Calculated properties

When the reaction HCOOH* → COOH* + H* on Mo(110) precovered with 7.1 F per nm² (1.12 nm² cell) is calculated with harmonic transition-state theory on rev-vdW-DF2 (remark: this method missed its lab check on clean surfaces' barriers; the barrier may be too high, as the path starts above the reactants' lowest state; the layer rearranges into a higher form than its reference, and a lower one may exist; any barrier to entering the layer is left out), the log10 of the reaction probability per collision from the gas (300 °C, if the layer doesn't block it) is 0.0.
When the reaction Ru(acac)2(CO)2* → Ru(acac)2(CO)* + CO* on Ru(0001) precovered with 5.0 H per nm² (1.59 nm² cell, acac: acetylacetonate) is calculated with harmonic transition-state theory on optB88-vdW//rev-vdW-DF2 (remark: the same calculation in rev-vdW-DF2 missed its lab check on clean surfaces' barriers; the search may have missed a lower arrangement of the layer; any barrier to entering the layer is left out; may be too fast, as any rise to the separated fragments isn't counted), the log10 of the reaction probability per collision from the gas (300 °C, if the layer doesn't block it) is 0.0.